Computed values

## bare W(110) versus amorphous Si3N4 with 4.3 NH2 and 4.3 NH per nm², initial uptake of tetrakis(dimethylamido)hafnium after the inhibitor benzotriazole (100 Pa; a layer with a one-molecule gap in each cell wherever it stays), precursor at 10 Pa
transition-state theory on optB88-vdW//r2SCAN+rVV10 (no better than guessing on published processes) results
remark: r2SCAN+rVV10 missed its lab check on sticking probabilities; first steps on ideal surfaces, not a film's selectivity; one patch of a glass that a learned potential made; the slab has a lower form; this approach missed its lab check on selectivity; uptake on Si3N4 may be too low; uptake on W(110) may be too high
log10 of the ratio of the uptake rate on W(110) to that on Si3N4 at 250 °C: 14.6
log10 of the ratio of the uptake rate on W(110) to that on Si3N4 at 350 °C: 13.8